DFT results

Al₃InN₄ in P3m1; HSE06; calculated minimum direct band gap 2.595 eV
PbB₂GeO₆ in R-3; r2SCAN; calculated minimum direct band gap 4.983 eV